First-principles data

When YMgPdGa (F-43m) is calculated with r2SCAN meta-GGA, the calculated band gap is 0.00 eV.

When Np3As4 (I-43d) is calculated with r2SCAN meta-GGA, the calculated band gap is 0.00 eV.

When Sm4Pd4Si3 (C2/c) is calculated with r2SCAN meta-GGA (remark: 4f levels left out), the calculated band gap is 0.00 eV.

We ran HSE06 hybrid DFT on NaAmO2 (I4_1/amd) and found that its calculated band gap is 2.10 eV.

When MoCo2Ge3 (Pmc2_1) is calculated with HSE06 hybrid DFT, the calculated band gap is 0.00 eV.

We ran HSE06 hybrid DFT on Rb2YF5 (Pnma) and found that its calculated band gap is 8.90 eV.

When antiperovskite Ca3SnO is calculated with GW (G0W0@HSE06), the calculated band gap is 0.71 eV.

When LiRhZnSn (F-43m) is calculated with r2SCAN meta-GGA, the calculated band gap is 0.00 eV.